Calculated properties

## interstitial H near the interface of pseudomorphic Si on Si0.75Ge0.25(001), 4.1 Å into the Si0.75Ge0.25 from interface 1, bonded to 2 Si at charge +1, bonded to 1 Si at charge -1
TASK results
remark: one site in one model; the same calculation in HSE06 missed its lab check
defect transition level (+1/-1) above E$_{V}$ of Si$_{0.75}$Ge$_{0.25}$: 0.40 eV

## indium zinc oxide (amorphous, 5 In per 1 Zn), O atom (bonded to 4 In; to 3 In without the defect; 2.78 Å from the defect) at an O vacancy (charge +2; the missing O was bonded to 4 In; nearest metals In at 2.4 Å, In at 2.4 Å, In at 2.6 Å, In at 2.7 Å and In at 3.6 Å)
LAK on r2SCAN geometries results
remark: such values missed their lab check; a learned potential made the glass; the sign means little, as η is near 1
C_Q(¹⁷O): -3.99 MHz

## pristine NiSi(010) in the Pnma setting with b as the smallest lattice parameter, N atom (bonded to C and W) of intact adsorbed W(NtBu)2(NMe2)2, coverage 0.44 per nm²
RPBE ΔSCF on r2SCAN+rVV10 geometries results
remark: its lab check passed, but had no case like this; the thin slab distorts; the surface is metastable, as it has a lower form; partly dissociated, with a bond stretched by over 18%
N 1s core-level binding energy relative to E$_{F}$ (calibrated against one experimental peak): 397.36 eV

## gas-phase pre-insertion complex of WOF$_{4}$ and SiHCl leading to WO(SiHClF)F$_{3}$, singlet
ωB97X-D3(BJ) results
entropy change from the isolated reactants at 298 K and 1 bar: -159.8 J/(mol K)
length of the additional W-Cl bond between the two reactants: 2.40 Å
Mayer bond order of the extra tungsten–chlorine bond connecting the two reactant fragments: 0.73
net charge of the first reactant fragment from Hirshfeld population analysis: -0.04 e

## AlN, calcium-zirconium pair (Ca$_\text{Al}$–Zr$_\text{Al}$), charge +1, spin 1/2, about C1 symmetry, nucleus: Zr with 4 N at 1.99 to 2.07 Å, part of the defect, 4.73 Å from the atom with the most spin
PBEsol on HSE06 geometries results
remark: the isotropic part is numerically unsure by about 3 MHz; the isotropic part lacks core polarization
a$_{iso}$(⁹¹Zr): -0.06 MHz

## clean rutile TiO$_{2}$ (110) surface, ordered monolayer of the thiol C6H5F9S (R-SH → RS* + H*, R = 1H,1H,2H,2H-perfluorohexyl, H* on a surface anion), 2.09 molecules per nm², 2 per cell
rev-vdW-DF2 results
remark: sensitive to the slab's thickness
count of tail torsion angles in the gauche state: 0 per cell
average number of bonds formed with the substrate: 1 per molecule
mean d(S_mol–Ti_surf): 2.38 Å

## HfZrO$_{4}$ [Pc], aluminum-nitrogen pair (Al$_\text{Hf}$–N$_\text{O}$), polar orthorhombic phase, Hf and Zr in alternate (001) planes, charge -1, spin 1/2, on the O site with 2 Hf and 1 Zr at a mean 2.11 Å, about C1 symmetry, nucleus: Hf with 6 O at 2.02 to 2.32 Å and 1 N at 2.23 Å, 2.23 Å from the atom with the most spin
PBEsol on HSE06 geometries results
remark: this charge is never the stable one
integrated spin magnetization in the atom's Voronoi volume: -0.005 electrons

## homogeneous gas-phase silylation step ZrF$_{4}$ + SiHCl$_{3}$ → Zr(SiCl$_{3}$)F$_{3}$ + HF
ωB97X-D3(BJ) results
remark: an atom bridges the metal and another atom in the product
entropy of reaction at 298 K and 1 bar: 0.1 J/(mol K)
change in zero-point energy on reaction: -2.7 kJ/mol

## the reaction Co(tmeda)Cl2* → Co(CH3N(CH2)CH2CH2N(CH3)CH3)Cl2* + H* on Co/Si-terminated CoSi(100) precovered with 14.1 Si per nm², 1.56 nm² cell, tmeda: tetramethylethylenediamine
RPBE//rev-vdW-DF2 results
remark: the surface itself rearranges; the clean surface was searched harder than the layer; it binds differently on the clean surface
transition-state energy relative to that on the clean surface, both referenced to the gas phase: 1.29 eV

## symmetric tilt grain boundary (11$\bar{2}$1)[1$\bar{1}$00] in hexagonal close-packed ruthenium, pulled along its normal at 0 K with the lateral lattice held, 40-site bicrystal 4.7 Å across at its narrowest with boundaries 13 Å apart, 450 eV cutoff
RPBE results
remark: not checked against measurements; usually a few % past an instability
theoretical tensile strength (peak normal stress): 31.2 GPa

## corundum (Al$_{2}$O$_{3}$), sodium-for-aluminum substitution (Na$_\text{Al}$), charge 0, spin 1, about C1 symmetry, nucleus: Al with 6 O at 1.83 to 2.00 Å, 1.86 Å from the atom with the most spin, mean of 2 alike
r2SCAN on HSE06 geometries results
aluminum-27 nuclear quadrupole coupling eQV_zz/h: -2.02 MHz
integrated spin magnetization in the atom's Voronoi volume: -0.005 electrons

## TaC [Fm$\bar{3}$m]
r2SCAN results
remark: not checked against measurements
bulk ballistic G/A along [001] (T = 300 K): 0.941 ×10¹⁵ S/m²

## short-circuited Pt(111)/Hf$_{0.5}$Zr$_{0.5}$O$_{2}$(111)/Pt(111) capacitor with the film in the ferroelectric Pca2_1 phase, 6 cation planes thick, ordered alloy, fcc Pt strained to fit the film, abrupt single-domain model, polarization counted from cubic fluorite, with 1/2 O added and 1/2 H added for each outermost cation at its top interface, polarized toward the top interface
LDA on r2SCAN+rVV10 geometries results
remark: not checked against measurements; an electrode reconstructed
out-of-plane E-field in the film (negative if depolarizing): 1.7 MV/cm

## Os [P6$_{3}$/mmc], freestanding 0.65 nm thick membrane with (0001) surface orientation, made, 3 atomic layers, with 7.7 H atoms/nm² adsorbed in an ordered layer on the top face, 300 K, current along [1-100]
r2SCAN results
remark: not checked against measurements
Sharvin conductance per unit width with E$_{F}$ shifted by -0.2 eV: 10.3 G₀/nm
Sharvin conductance per unit width with E$_{F}$ shifted by -0.1 eV: 10.7 G₀/nm
Sharvin conductance per unit width with E$_{F}$ shifted by +0.1 eV: 11.1 G₀/nm
Sharvin conductance per unit width with E$_{F}$ shifted by +0.2 eV: 11.1 G₀/nm

## beta-Si$_{3}$N$_{4}$, antimony-for-silicon substitution (Sb$_\text{Si}$), charge -1, Sb relaxed off the site, like an interstitial beside a vacancy
PBEsol (partly with r2SCAN force constants) + T-matrix results
remark: not checked against measurements; the defect's scattering is probably a little low; a charged defect's resonance can depend on the cell's size; this method makes the pure crystal's conductivity far too high
lowest phonon scattering resonance frequency (sharp or broad) from phase-shift analysis: 3.1 THz

## monoclinic ZrO2 [P21/c], La on Zr's site next to Ti on Zr's site, charge -2, spin 1/2, about C1 symmetry, nucleus: Zr with 7 O at 2.06 to 2.23 Å, 3.27 Å from the atom with the most spin
r2SCAN on HSE06 geometries results
remark: not checked against measurements
e²qQ/h (⁹¹Zr): -26.0 MHz

## amorphous Ga-Zn oxide (Ga:Zn = 5:1), O atom (neighbours Zn at 1.89 Å (which has 3 O), Ga at 1.91 Å (5 O), Ga at 1.94 Å (6 O)), defect-free, quenched sample 6, 1 eV broadening, energy scale calibrated to ZnO's measured peak
r2SCAN with a full core hole results
remark: not checked against measurements; a learned potential made the glass
O K-edge absorption intensity at the top of peak 1 of 4 (as a cross section): 1.00 Mb
O K-edge XAS intensity at the top of peak 2 of 4 (as a cross section): 0.78 Mb
σ$_{abs}$ at the 3rd of 4 O K-edge peaks: 0.84 Mb
O K-edge XAS peak cross-section (peak 4 of 4): 0.32 Mb

## H$_{3}$PO$_{4}$-induced Zr–O bond scission in ZrF$_{3}$-OSi(OH)$_{3}$ (a cluster representing zirconium silicate) in water, 3 further explicit waters, etchant at 1 mol/L, a path on which the metal first binds the new group
ωB97M-V/SMD//B3LYP-D4 results
remark: this method missed its lab check; the metal has fewer neighbors than in many solids, so may react far more easily than its film; the metal may hold too few waters; ωB97M-V's barriers on metals are below measured ones; forms with a further bridge, which can be much lower, were left out
contribution of the gas-phase electronic energy to Δ‡G at T = 25 °C: 63.5 kJ/mol
solvation contribution to the Gibbs free energy of activation (implicit solvent, 25 °C): -39.3 kJ/mol
ΔZPVE term in ΔG‡ (25 °C): 1.5 kJ/mol
thermal enthalpy contribution to the Gibbs free energy of activation at 25 °C: -0.2 kJ/mol
entropy term (-TΔS) of the free energy barrier at 25 °C: 0.9 kJ/mol

## low quartz (SiO$_{2}$), fluorine interstitial defect (F$_\text{i}$), net spin 1 μB at charge 0 and 0 μB at charge -1
HSE06 results
remark: such energies were too low in their lab check
vertical emission energy for radiative electron capture at charge state 0: 3.74 eV
vertical photoionisation energy for electron release from charge state -1: 7.05 eV
vertical PL energy, valence band hole captured by the defect at q = -1: 0.77 eV
vertical hole photoionization energy of the defect in charge state 0: 4.08 eV

## adlayer of RuCp on Al/Ru-terminated RuAl(110), 1.77 nm² cell
RPBE//rev-vdW-DF2 results
remark: not checked against measurements
E$_{f}$ per adsorbate at 3.9 nm⁻² (average, referenced to Ru(s), CH$_{4}$(g) and H$_{2}$(g)): 6.90 eV

## monoclinic HfO2 [P21/c], N on O's site next to a vacancy of O, on the O site with 4 Hf neighbours at a mean 2.20 Å and the O site with 3 Hf neighbours at a mean 2.08 Å, net spin 1 μB at charge +2 and 0 μB at charge +1, in a metastable form at charge +2
HISS results
remark: one charge is never the lowest (negative U); such values missed their lab check
PL FWHM (0 K, electron capture, initial charge +2): 0.54 eV

## W(100) without adsorbates, one impact of a neutral 25 eV He atom, incident along the normal, on a line that passes 1.46 Å from W at the top and 1.59 Å from W at the top, slab at 0 K
RPBE on r2SCAN geometries results
remark: not checked against measurements; one trajectory, not a mean; too near zero to tell its sign
ΔE from the pre-impact slab and free projectile to the relaxed slab and everything that left it, at rest: -0.09 eV

## Si–H bond-breaking reaction of Si(SiH$_{3}$)$_{3}$–H, a cluster model for Si, with F⁻(aq), no further explicit waters, etchant at 1 mol/L, associative path
ωB97M-V/SMD//B3LYP-D4 results
remark: this method missed its lab check; the vibrations don't confirm a saddle; with so few waters the separated reactants lie too high, so the etchant seems too reactive
ΔE‡_el (separated reactants → TS1, Si-F bond formation): -22.6 kJ/mol

## the reaction AlH(CH3)2* → AlH(CH3)* + CH3* on Al-terminated Al3Ta(110) precovered with 17.2 Al per nm², 1.4 nm² cell
harmonic transition-state theory on r2SCAN+rVV10//rev-vdW-DF2 results
remark: the same calculation in rev-vdW-DF2 missed its lab check on clean surfaces' barriers; the barrier may be too high, as the path starts above the reactants' lowest state
log10 of the rate constant of the forward reaction in s⁻¹ at 200 °C: 8.3
log10 of the rate constant of the forward reaction in s⁻¹ at 300 °C: 9.0
log10 of the rate constant of the forward reaction in s⁻¹ at 400 °C: 9.4
log10 γ at 300 °C, γ = reaction probability per gas-surface collision: 0.0

## glassy InGaZnO$_{4}$, reaction Ga-O + CH3OH → Ga-OCH3 + H-O of one molecule with one Ga-O bond, at one 1.86 Å bond picked as typical, with the attacked Ga bonded to 5 O, and the leaving O to 2 Ga, 1 In and 1 Zn at angles of 91°, 100° and 158° to the bond, at the transition state
r2SCAN+rVV10 results
remark: a learned potential made the glass; other bonds change too; the attacked bond doesn't fully break
imaginary frequency ω$_{i}$ of the unstable mode in an otherwise rigid glass: 353 cm-1
distance between the attacked Ga and the leaving O: 2.00 Å
d(Ga–O) between the attacked atom and the O from the molecule: 2.44 Å
distance between the O of the molecule and the transferred H: 1.16 Å
r(leaving O···transferred H): 1.24 Å

## bare bixbyite In$_{2}$O$_{3}$(111) slab, etch step *OH + *OH → *O + H2O(g) (H2O forming from OH and a neighbouring OH; once the site has reacted with 2 HBr), 1.78 nm² cell
r2SCAN+rVV10 results
remark: not checked against measurements; a better way to the gas may need less; the initial surface may have a lower form
largest forward energy span between any two states of the reaction profile, including desorption: 2.84 eV

## trisilylamine adsorbed on GaN(0001), with OH on three in four of the top Ga atoms and H2O on the rest, coverage 0.95 per nm², intact
ωB97M-V//r2SCAN+rVV10 results
remark: not checked against measurements; the slab has an unscreened polarization field; the surface is metastable, as it has a lower form
E$_{ad}$ (negative values indicate attraction to the surface): -0.54 eV

## indium gallium oxide (amorphous, 3 In per 1 Ga), O atom (bonded to 2 In and 2 Ga; 3.87 Å from the defect) at interstitial H (charge +1; as a hydroxyl; nearest metals Ga at 2.2 Å, In at 2.6 Å, In at 3.0 Å, Ga at 3.1 Å and In at 3.2 Å)
r2SCAN results
remark: not checked against measurements; a learned potential made the glass; without the cell's charged background, about 0.2 eV higher per unit of positive charge; with the core hole its sign may differ
initial-state chemical shift of the O 1s binding energy from its mean in the defect-free film: 0.06 eV
initial-state O 1s core-level shift (CLS) from the same atom's binding energy in the pristine structure: 0.28 eV

## Al7BN8 [Cm], interstitial Ar, an ordered alloy
r2SCAN results
Ar–B nearest-neighbour bond length for charge 0: 1.90 Å
Ar–B nearest-neighbour bond length for charge -1: 1.99 Å
Ar–B nearest-neighbour bond length for charge -2: 2.03 Å

## perovskite cell of 8 BaTiO$_{3}$ units with co-substitution of 4 Ba by Bi and 4 Ti by Sc, one quasi-random cell, stress-free, space group Cc, pseudocubic axes a ≤ b ≤ c
LDA results
remark: not checked against measurements; includes local shifts around the defects
avg. Ti polar shift ∥ a: 0.048 Å
average Ti polar off-centering along b: 0.048 Å
mean Ti polar displacement ⟨u$_{c}$⟩: 0.280 Å

## gaseous PFCl2, name: dichlorofluorophosphine
binary-encounter-Bethe (BEB) theory on G0W0 levels//ωB97X-D3(BJ) results
remark: not checked against measurements
σ$_{ion}$ (total, electron impact, 12 eV): 0.124 Å²
σ$_{ion}$ (total, electron impact, 15 eV): 1.18 Å²
σ$_{ion}$ (total, electron impact, 20 eV): 3.48 Å²
σ$_{ion}$ (total, electron impact, 30 eV): 6.91 Å²
σ$_{ion}$ (total, electron impact, 50 eV): 9.85 Å²
σ$_{ion}$ (total, electron impact, 70 eV): 10.5 Å²

## amorphous In-Ga-Zn oxide (In:Ga:Zn = 2:3:1), O atom (bonded to 2 Ga; to 1 In and 2 Ga without the defect; 3.29 Å from the defect) at an O vacancy (charge +2; the missing O was bonded to 1 In and 2 Ga; nearest metals Ga at 2.2 Å, In at 2.2 Å, Ga at 2.8 Å, Zn at 3.0 Å and In at 3.1 Å)
HSE06 on r2SCAN geometries results
remark: such values missed their lab check; a learned potential made the glass
C_Q(¹⁷O): 5.58 MHz